DFT results

We ran r²SCAN molecular dynamics on the recoil ejection of TiCl from the surface of chlorinated rutile TiO2(110), with 2.6 terminal Cl and 2.6 bridging Cl per nm² (entire TiCl fragment knocked perpendicularly away from the surface, initially held by 5 Ti–O bonds with its Ti atom 2.21 Å lower than the highest atom, lateral cell area 1.15 nm², 0 K) (remark: not checked against measurements; the threshold for a recoil of one of its atoms alone could be quite different) and found that its threshold energy for recoil ejection is 22.7 eV and its E_th(recoil)/E_removal(frozen atoms) is 1.38.
We ran r²SCAN molecular dynamics on the recoil ejection of AlBr from the surface of initially clean Al(111) with 3.6 Br atoms added per nm² (kick along the outward normal to the group AlBr as a whole with ligands that it shared with its neighbours, which has 9 Al-Al and 1 Br-Al bonds to the surface and whose Al lies 2.66 Å below the highest atom, 0.83 nm² cell at 0 K) (remark: this method missed its lab check on differences between elements' cohesive energies; the threshold for a recoil of one of its atoms alone could be quite different) and found that its threshold energy for recoil ejection is 3.13 eV and its E_th(recoil)/E_removal(frozen atoms) is 1.15.
We ran r²SCAN molecular dynamics on the recoil ejection of GeBr from the surface of initially bare Ge(100), with buckled dimers (p(2×2)), then modified (added HBr: 0.8 per nm²) (kick along the outward normal to the group GeBr as a whole, which has 3 Ge-Ge bonds to the surface and whose Ge lies 2.23 Å below the highest atom, 1.28 nm² cell at 0 K) (remark: this method missed its lab check on differences between elements' cohesive energies; the threshold for a recoil of one of its atoms alone could be quite different) and found that its threshold energy for recoil ejection is 6.97 eV and its E_th(recoil)/E_removal(frozen atoms) is 1.39.
When the recoil ejection of HfF from the surface of fluorine-modified reconstructed m-HfO2(001), with O replaced by 2 F (11.4 per 100 Å²) (kick along the outward surface normal applied to HfF as a unit, bridging ligands included, 2 Hf-O, 4 Hf-F and 1 F-Hf surface bonds, Hf 1.22 Å beneath the topmost atom, 1.06 nm² supercell, T = 0 K) is calculated with r²SCAN molecular dynamics (remark: not checked against measurements; may be off, as the trajectory didn't conserve energy well; it passes close to another atom; the threshold for a recoil of one of its atoms alone could be quite different), the E_th (Hf ejected as HfF4) is 19.8 eV.
When the recoil ejection of Cl from the surface of initially bare cubic TaN(100), then modified (added Cl: 2.6 per nm²) (0.77 nm² slab at 0 K, outermost Cl launched along the outward normal, 1 bond to substrate Ta) is calculated with r²SCAN molecular dynamics (remark: not checked against measurements; the fragment may still share charge with the slab where its flight was stopped), the threshold energy for recoil ejection is 4.50 eV and the E_th(recoil)/E_removal(frozen atoms) is 0.98.
When the recoil ejection of O from the surface of initially clean Cu(111) with 9.1 O atoms added per nm² (momentum imparted along the outward normal to O lying 1.45 Å below the uppermost atom and held to the surface by 4 O-Cu bonds, 0.66 nm² surface cell at 0 K) is calculated with r²SCAN molecular dynamics (remark: this method missed its lab check on differences between elements' cohesive energies), the threshold energy for recoil ejection is 7.12 eV and the E_th(recoil)/E_removal(frozen atoms) is 1.19.
We ran r²SCAN molecular dynamics on the recoil ejection of TiF4 from the surface of TiN(100) after 2.8 per nm² N-to-3 F replacements on the bare surface (collective kick of the TiF4 unit (shared ligands in) along the surface normal, outward, 1 Ti–N and 4 F–Ti bonds to the surface, Ti at −0.20 Å relative to the highest atom, 0.71 nm² cell, 0 K) (remark: not checked against measurements; the threshold for a recoil of one of its atoms alone could be quite different) and found that its threshold energy for recoil ejection is 8.79 eV and its E_th(recoil)/E_removal(frozen atoms) is 1.07.
We ran r²SCAN molecular dynamics on the recoil ejection of O from the surface of Ir(111), with a quarter layer of O in fcc hollows (2×2) (O knocked outward at 0° to the surface normal, no atom higher, 3 O-Ir bonds to the substrate, 1.02 nm² supercell at 0 K) (remark: this method missed its lab check on differences between elements' cohesive energies) and found that its threshold energy for recoil ejection is 4.83 eV and its E_th(recoil)/E_removal(frozen atoms) is 1.01.